Calculations on a neutral Ge vacancy (site 1 of 2) in SnGeSiN4 [Pm] (28-atom cell) with rSCAN (remark: doubtful) yield a net μ_spin per cell of 4 Bohr magnetons.

Calculations on substitutional mercury on the indium site (Hg_In) in Sc3InN4 [I4/mmm] (on 1 of 4 sublattice sites) with DFT-PBEsol (remark: doubtful) yield a net μ_spin per cell of 0.231 Bohr magnetons and a maximum atom-resolved spin moment of 0.045 Bohr magnetons.